Calculated properties

| Formula | Symmetry | System | Method | Resistivity–mean free path product for transport along a, constant-λ approximation [×10⁻¹⁶ Ω m²] | (ρ₀λ)_c, constant mean free path [×10⁻¹⁶ Ω m²] | Constant-mean-free-path ρλ (harmonic mean over the three principal axes) [×10⁻¹⁶ Ω m²] |
|---|---|---|---|---|---|---|
| Nb2CAs MAX phase | No. 194 | after r2SCAN structural relaxation | LAK | 14.0 | 10.8 | 12.8 |